{"compound": "monoclinic SnTiPt2Se8", "space_group": "P2/m", "method": "r2SCAN+rVV10", "avg. NN distance at the Ti site (6 neighbors) [Å]": 2.586}
{"compound": "orthorhombic ordered Mg0.25Cd0.25Hg0.5Se", "space_group": "Fmm2", "method": "DFT-HSE06", "lattice constant a [Å]": 8.664, "unit-cell edge length b [Å]": 8.668, "c-axis lattice parameter [Å]": 12.17, "crystallographic density D_x [g/cc]": 6.205, "average nearest-neighbor distance [Å]": 2.614}
{"compound": "tetragonal HfPd2In", "space_group": "P4/mmm", "system": "-1.5% axial strain in the [100] direction", "method": "PET-OMat-S (machine-learned potential)", "strain-induced change in total energy [meV/atom]": 0.746, "longitudinal stress in uniaxial tension (+) or compression (−) [GPa]": -0.897}
{"compound": "monoclinic Ca2RuSbO6", "space_group": "C2/m", "method": "MACE-MPA-0 (machine-learned potential)", "mean atomic volume [A^3/atom]": 12.5}
{"compound": "orthorhombic ordered Mg3PdAl0.5Ga0.5", "space_group": "Pmm2", "system": "+0.5% axial strain in the [010] direction", "method": "DFT-HSE06", "calculated bandgap [eV]": 0.00}
{"compound": "BaHOBr", "space_group": "P63mc", "method": "MACE-MPA-0 (machine-learned potential)", "compression modulus [GPa]": 29}
{"compound": "cubic HfCrRuAl", "space_group": "F-43m", "system": "(111)-plane biaxial strain: +1.6%", "method": "DFT-PBEsol", "mean atomic volume [A^3/atom]": 15.4}
{"compound": "rhombohedral LaCuO3", "space_group": "R-3c", "system": "(0001)-plane biaxial strain: -0.5%", "method": "v2-sregTM", "density of states N(E) averaged over approximately E_F ± 0.2 eV [states/eV per atom]": 0.257}
{"compound": "orthorhombic scandium(III) sulfide (Sc2S3)", "space_group": "Fddd", "system": "+2.4% (001) biaxial strain, out-of-plane dimension fixed", "method": "DFT-HSE06", "remark": "doubtful", "m_e* [m0]": 0.51}
{"compound": "1T-platinum disulfide", "system": "(10-10)-plane biaxial strain: +1%", "method": "HSE06+D3", "c-axis lattice parameter [Å]": 5.172, "crystallographic density D_x [g/cc]": 7.648, "average nearest-neighbor distance [Å]": 2.369, "shortest S nearest-neighbour distance [Å]": 2.369, "longest S–neighbour distance in the first coordination sphere [Å]": 2.376, "strain along the (10-10) plane normal [%]": -0.409, "expt.": "unstrained PtS2 (Cd(OH)2 type, P-3m1): a = 3.543, c = 5.039 Å (293 K, X-ray powder diffraction); unstrained PtS2 (P-3m1): density 7.66 g/cm³ (298 K)"}
{"compound": "trigonal KMgBiI6", "space_group": "P312", "method": "DFT-PBEsol", "remark": "without LO-TO splitting", "highest phonon wavenumber at q = 0 (without LO–TO splitting) [cm⁻¹]": 210}
{"compound": "monoclinic CoPdZrSi2", "space_group": "C2", "method": "DFT-PBEsol", "mean atomic volume [A^3/atom]": 14.3}